First-principles data

Compound, Symmetry, Theory, Result
HfPtIn, P-62c, r2SCAN, average Hf Bader charge 1.75 e; average Pt Bader charge -1.92 e; average In Bader charge 0.17 e
monoclinic Ag2AlCr2S6 (silver aluminum chromium sulfide), C2/m, r2SCAN, C44 1.2 GPa; C55 1.8 GPa; C66 37.1 GPa; C15 -1.6 GPa; C25 2.3 GPa; C35 -1.1 GPa
rhombohedral Ti-Co-Ga compound TiCoGa, R3m, r2SCAN, average Ti Bader charge 1.35 e; average Co Bader charge -1.02 e; average Ga Bader charge -0.32 e
tetragonal Sc-Hf-Ru compound ScHf5Ru4, P4/mmm, r2SCAN, formation energy -0.64 eV atom⁻¹
hexagonal PrRh6Ge4 (praseodymium rhodium germanide), P-6m2, r2SCAN, 5d-projected electron count per Pr site in the occupied bands 2.2; centroid of the occupied Pr 5d PDOS (E_F = 0) -2.88 eV; 4d-projected electron count per Rh site in the occupied bands 8.4; centroid of the occupied Rh 4d PDOS (E_F = 0) -2.64 eV; 4s-projected electron count per Ge site in the occupied bands 1.3; centroid of the occupied Ge 4s PDOS (E_F = 0) -9.42 eV
La4Os6O19, I23, r2SCAN, Drude plasma frequency 0.20 eV; square root of the mean-square Fermi velocity 1.11 ×10⁵ m/s; spin polarization P of the electric current -99 %
monoclinic Li4PbPtO6 (lithium lead platinum oxide), C2, HSE06, calculated minimum direct band gap 3.48 eV; calculated E_gap with SO coupling 3.03 eV; calculated direct band gap with SOC 3.34 eV
LaPaN2Te, I4mm, r2SCAN, average volume per atom 21.1 Å^3/atom
monoclinic Mg-Nb-Pd compound Mg2NbPd8, C2/m, r2SCAN, average Mg Bader charge 1.59 e; average Nb Bader charge 1.54 e; average Pd Bader charge -0.59 e
LiBaNiF6, Cc, HSE06, size of the largest magnetic moment inside any nickel atomic sphere 0.85 μB
monoclinic NbO2 (niobium oxide), P2/c, r2SCAN, d_NN(Nb–O) 1.91 Å
orthorhombic Zr-Co-Rh compound Zr6CoRh2, Amm2, r2SCAN, average Zr Bader charge 1.00 e; average Co Bader charge -1.98 e; average Rh Bader charge -2.00 e
monoclinic RbAg3Se2 (rubidium silver selenide), C2/m, HSE06, calculated minimum direct band gap 0.86 eV; calculated E_gap with SO coupling 0.81 eV
tetragonal Li4Am(BO3)2, P4_2/mnm, r2SCAN, net magnetic moment μ 0.54 Bohr magnetons per atom
monoclinic Rb3LiU2Se6 (rubidium lithium uranium selenide), C2/m, r²SCAN+rVV10, formation energy -1.56 eV atom⁻¹
KBaPdF6, Cm, r2SCAN, d_NN(Pd–F) 1.96 Å; d_NN(Ba–F) 2.68 Å; d_NN(K–F) 2.76 Å